Simulation summary

r2SCAN+rVV10 gives RhSbAs [P2_1/c] a bulk modulus B of 136 GPa.